Simulation summary

Formula & Case & Method & Remark & Harmonic O-H stretch wavenumber [cm-1] & O-H bond length [Å] & Bader charge of H [e] \\
\hline
H interstitial in amorphous Ga-Zn-O (Ga:Zn = 2:1) & charge state +1, H forms a hydroxyl on an O with two Zn neighbours (1.89, 1.89 Å), nearest other O 1.65 Å from H & DFT (r2SCAN) & a learned potential made the glass; this method's wavenumbers just missed their lab check & 3137 & 0.992 & 0.62 \\
H interstitial in amorphous In-Zn-O (In:Zn = 2:1) & q = -1, hydroxyl, r(O–Zn) = 1.96 Å, r(O–In) = 2.12 Å, r(H···O) = 1.58 Å for the next-nearest O & DFT (r2SCAN) & a learned potential made the glass; this method's wavenumbers just missed their lab check & 3136 & 0.990 & 0.60 \\
interstitial hydrogen in amorphous InGaZnO$_{4}$ quenched at 3 K/ps & charge +1, H bonded to an O whose neighbours are Zn at 1.97 Å, Zn at 2.09 Å, In at 2.18 Å, next O at 1.44 Å from the H & DFT (r2SCAN) & a learned potential made the glass; this method's wavenumbers just missed their lab check & 2573 & 1.022 & 0.64 \\
interstitial H in amorphous Ga-Zn oxide (Ga:Zn = 1:2) & charge +1, as a hydroxyl whose O is bonded to Zn at 2.01 Å, Zn at 2.04 Å, Zn at 2.05 Å, with the next O 2.41 Å from H & DFT (r2SCAN) & a learned potential made the glass; this method's wavenumbers just missed their lab check & 3703 & 0.969 & 0.59 \\
a-In-Ga-Zn-O (In:Ga:Zn = 5:1:6) containing an H_i defect & q = -1, hydroxyl, r(O–Zn) = 2.03 Å, r(O–In) = 2.29 Å, r(H···O) = 1.82 Å for the next-nearest O & DFT (r2SCAN) & a learned potential made the glass; this method's wavenumbers just missed their lab check & 3255 & 0.988 & 0.59 \\
a-In-Ga-Zn-O (In:Ga:Zn = 1:1:2) containing an H_i defect & charge -1, H bonded to an O whose neighbours are Zn at 2.06 Å, Zn at 2.13 Å, In at 2.32 Å, next O at 2.91 Å from the H & DFT (r2SCAN) & a learned potential made the glass; this method's wavenumbers just missed their lab check & 3733 & 0.967 & 0.58 \\
H interstitial in amorphous In-Ga-O (In:Ga = 2:1) & q = -1, O–H group with O–In = 2.17, 2.29, 2.38 Å and H···O = 1.74 Å to the next O & DFT (r2SCAN) & a learned potential made the glass; this method's wavenumbers just missed their lab check & 3323 & 0.985 & 0.60 \\
a-In-Ga-Zn-O (In:Ga:Zn = 3:2:1) containing an H_i defect & in charge state +1, bonded as H–O(Zn)(In)2 with O–Zn 2.05 Å and O–In 2.16, 2.63 Å, next O 1.86 Å from H & DFT (r2SCAN) & a learned potential made the glass; this method's wavenumbers just missed their lab check & 3516 & 0.975 & 0.58 \\